DFT results

Compound, Symmetry, System, Functional, Remark, Result
bilayer of GaSe-type In2SSe (S-In-In-Se from the bottom) sliding from AbbA BccB to AbbA CaaC stacking, -, "anion positions in capital letters, lowest atomic plane first", LDA, not checked against measurements; the LDA lacks long-range dispersion, interlayer binding energy (in AbbA BccB stacking) 10.03 meV/Å²
Ni2Al3, "P-3m1, #164", "Ca diffusion via vacancies, occupying the Ni lattice site, associated with a missing Ni atom", RPBE on r²SCAN geometries, the same calculation in r2SCAN missed its lab check; an upper bound, activation energy of diffusion at a fixed vacancy concentration 0.67 eV